Simulation summary

L12 TaRh3 (Pm-3m), (100) surface, ending in 2 Rh over TaRh by r2SCAN -> E_vac − E_F 4.50 eV
CeRh2Ge2 (I4/mmm), (103) surface, ending in Rh over Ge by r2SCAN -> E_vac − E_F 3.98 eV
La-Ir-Sn compound La5Ir4Sn10 (P4/mbm, #127), (100)-oriented surface, top layer half a layer of Sn, then Sn and La by r2SCAN -> E_vac − E_F 3.57 eV
HfFeP (Pnma), (001) surface, ending in Fe over P by r2SCAN -> E_vac − E_F 4.12 eV
hafnium telluride (HfTe3) (P2_1/m, #11), (100)-oriented surface, top layer Te, then Hf by r2SCAN+rVV10 -> E_vac − E_F 4.59 eV
TaPd2 (Immm), (011) surface, ending in Pd over Ta by r2SCAN -> E_vac − E_F 4.77 eV
titanium tantalum silicide (Ti3Ta3Si4) (Amm2, #38), (011)-oriented surface, top layer Si, then Ti, Ti, Si, Ta, Si and Ti by r2SCAN -> E_vac − E_F 4.34 eV
Ti-Mo-Sn compound Ti2MoSn (P4/mmm, #123), (100)-oriented surface, top layer 2 Ti, then MoSn by r2SCAN -> E_vac − E_F 3.67 eV
thulium rhodium carbide (TmRh3C) (Pm-3m, #221), (100)-oriented surface, top layer TmRh, then Rh2C by r2SCAN -> E_vac − E_F 3.74 eV
Sr-Y-Rh-Sn compound Sr2YRh4Sn3 (P-4m2, #115), (101)-oriented surface, top layer half a layer of Sr, then YRh by r2SCAN -> E_vac − E_F 2.81 eV
Li-Sn compound Li2Sn5 (P4/mbm, #127), (210)-oriented surface, top layer 2 Sn, then Sn by r2SCAN -> E_vac − E_F 4.32 eV
ruthenium boride (RuB) (P-6m2, #187), (10-10)-oriented surface, top layer Ru, then B by r2SCAN -> E_vac − E_F 4.69 eV
Sr-In compound SrIn (Fdd2, #43), (131)-oriented surface, top layer Sr, then In (out of SrIn2), In, half a layer of Sr and Sr by r2SCAN -> E_vac − E_F 2.79 eV
half-Heusler YPdSb, (111)-oriented surface, top layer half a layer of Y, then Pd by r2SCAN -> E_vac − E_F 2.20 eV
Mg-In-Sn compound Mg2In3Sn3 (Pmmm, #47), (001)-oriented surface, top layer half a layer of Sn, then MgIn by r2SCAN -> E_vac − E_F 4.24 eV
barium arsenide (Ba2As) (I4/mmm, #139), (001)-oriented surface, top layer half a layer of Ba, then As by r2SCAN+rVV10 -> E_vac − E_F 2.61 eV
Sc-Ag-Au compound ScAgAu3 (Cm, #8), (001)-oriented surface, top layer half a layer of Au, then Au and Sc by r2SCAN -> E_vac − E_F 4.61 eV
tetragonal Heusler Rh2CoSb, (001)-oriented surface, top layer half a layer of CoSb, then 2 Rh by r2SCAN -> E_vac − E_F 4.40 eV
TbCoC2 (Amm2), (111) surface, ending in Co over Tb by r2SCAN -> E_vac − E_F 3.21 eV
La-Ni-In compound La5Ni6In11 (Cmmm, #65), (010)-oriented surface, top layer 3 In, then In by r2SCAN -> E_vac − E_F 4.03 eV
La21Mn8C12Sb7 (Fm-3m, #225), (100)-oriented surface, top layer La5Sb5, then 2 C by r2SCAN -> E_vac − E_F 3.03 eV
FeV2S4 (C2/m), (20-1) surface, ending in S over VS by r2SCAN -> E_vac − E_F 5.06 eV
Fe3Co4Ge (P4/mmm), (101) surface, ending in half a plane of FeGe over 2 Co by r2SCAN -> E_vac − E_F 4.39 eV
La2Sc2Sn2O (I4/mmm), (101) surface, ending in ScO over La by r2SCAN -> E_vac − E_F 2.47 eV
Sc-Rh-Pt-Zn compound Sc4RhPt2Zn (R-3m, #166), (0001)-oriented surface, top layer half a layer of Zn, then Sc by r2SCAN -> E_vac − E_F 3.40 eV
SrCu9Sn4 (I4/mcm), (101) surface, ending in Cu over Cu and Sn by r2SCAN -> E_vac − E_F 4.57 eV
NiGe (P63/mmc), (0001) surface, ending in half a plane of Ni over Ge by r2SCAN -> E_vac − E_F 4.33 eV
gadolinium boride (GdB6) (Pm-3m, #221), (110)-oriented surface, top layer half a layer of GdB2, then 2 B by r2SCAN -> E_vac − E_F 3.80 eV [measured: GdB6 (Pm-3m): work function 2.9 eV]
calcium nickel phosphide (Ca2Ni12P7) (P-6, #174), (0001)-oriented surface, top layer CaNi6P4, then CaNi6P3 by r2SCAN -> E_vac − E_F 4.41 eV
Ca3Zn9Al2 (Immm), (001) surface, ending in Ca over 2 Zn by r2SCAN -> E_vac − E_F 3.21 eV
Pr-Ti-Al compound PrTi2Al20 (Fd-3m, #227), (110)-oriented surface, top layer 1.5 Al (out of 5 Al), then half a layer of TiAl, 2 Al, 3.5 Al (out of 5 Al) and PrTiAl5 by r2SCAN -> E_vac − E_F 4.34 eV
EuRu2Ge2 (I4/mmm), (001) surface, ending in Eu over Ge by r2SCAN -> E_vac − E_F 2.15 eV